(101)-oriented Zn3Au2Ni surface (P4/mmm), film 8.6 angstroms in thickness
functional: OFR2
density of states within about 0.2 eV of the Fermi energy: 0.322 states/eV per atom

Zn2RuY (I4/mmm), mercury at the zinc position, substitution level 1/16
functional: HSE12s
density of states within about 0.4 eV of the Fermi energy: 0.267 states/eV per atom

Mn3FeCo2Ni10 (Fmmm)
functional: r2SCAN meta-GGA
a: 7.087 Å
unit cell dimension b: 10.01 Å
cell parameter along the c axis: 10.02 Å

AlGa5As4Sb2 (P3m1), tellurium at the antimony position (next to 4 Ga), substitution level 1/8
functional: r2SCAN meta-GGA
a: 4.122 Å
cell parameter along the c axis: 20.36 Å
average distance from the impurity site to the 4 nearest atoms: 2.717 Å
relative variation of the volume per atom: 0.768 %

Ti4MgCaO8 (Amm2)
functional: DFT (PBEsol)
G_H: 90.58 GPa
VRH Young's modulus: 236.0 GPa
maximum phonon frequency at Γ (simulation cell): 603.0 cm^-1
alloy formation enthalpy from the Cmcm parent compounds CaTi2O4 and MgTi2O4: 10.13 meV per atom
Voigt-Reuss-Hill Poisson ratio ν_VRH: 0.303
polycrystalline longitudinal sound velocity: 8.420 km s⁻¹

Al3ZnSc3Ge2 (P31m), gallium at the germanium position, substitution level 1/6
functional: HSE06 hybrid DFT
density of states within about 0.4 eV of the Fermi energy: 0.365 states/eV per atom

Pd3Ca2Sb2 (C2/m), neutral palladium vacancy (6-fold site), 28-atom supercell
functional: HSE12s
density of states within about 0.4 eV of the Fermi energy: 0.338 states/eV per atom

WLi2F6 (P-31m), neutral hydrogen at an interstitial site, 27-atom supercell
functional: r2SCAN meta-GGA
largest host-atom relaxation distance: 0.310 Å

(100)-oriented AuPt surface (Cmmm), film 8.3 angstroms in thickness
functional: r2SCAN meta-GGA
electron work function: 5.0 eV

Rb3AuI2 (I4/mmm), neutral H interstitial, 30-atom cell
functional: SCAN0
calculated maximum bandgap in the neighbourhood of the Fermi energy: 2.805 eV
calculated HOMO-LUMO gap: 2.805 eV
net spin magnetic moment per cell: 1 Bohr magnetons
maximum atom-resolved spin moment: 0.225 Bohr magnetons

orthorhombic SnSrO3 (Pnma), aluminum at the tin position, substitution level 1/8
functional: r2SCAN meta-GGA
net spin magnetic moment per cell: 0.999 Bohr magnetons
maximum atom-resolved spin moment: 0.148 Bohr magnetons

Cs2ReFBr5 (I4mm)
functional: r2SCAN+D3(BJ)
remark: not the ground state
electron effective mass: 1.43 m_0

MnZnSnSe4 (Imma)
functional: HSE12s
maximum atom-resolved spin moment: 4.607 Bohr magnetons

InNiCu2 (P4/nmm)
functional: PET-OMat-S (machine-learned potential)
volume per atom: 14 Å³ per atom

(001)-oriented GaHg2CsTe4 surface (I222), film 18.9 angstroms in thickness
functional: DFT (PBEsol)
calculated band gap E_g: 1.3 eV

(101)-oriented CuHfGe2 surface (P4/nmm), film 10.4 angstroms in thickness
functional: DFT-LDA
electron work function: 5.0 eV